DFT results

| Formula | Space group | experiment | Theory | Result |
|---|---|---|---|---|
| tetragonal KAg4F5 | I4/m | - | HSE | computed smallest direct gap 2.24 eV |
| zinc-blende CdTe | F-43m | band gap 1.44 eV (β, 300 K) | HSE | computed smallest direct gap 1.57 eV; computed electronic band gap Eg with SOC included 1.27 eV |
| monoclinic Rb2KAlO3 | C2/m | - | HSE | computed smallest direct gap 4.37 eV |
| triclinic TiSn4O10 | P-1 | - | HSE | computed smallest direct gap 3.70 eV |
| orthorhombic Y2VO5 | Pnma | - | HSE | computed smallest direct gap 3.41 eV; density 4.87 g cm⁻³; energy relative to the most stable decomposition products -16 meV atom⁻¹ |
| Zn2Sb2O7 | Fd-3m | - | HSE | computed smallest direct gap 3.36 eV; density 6.35 g cm⁻³; energy relative to the most stable decomposition products 132 meV atom⁻¹ |
| CuAlSeS | Cc | - | r²SCAN | computed smallest direct gap 1.88 eV |
| Cu2MgSnTe4 | I-42m | - | GGA-PBEsol | computed smallest direct gap 0.07 eV; computed electronic band gap Eg with SOC included 0.00 eV |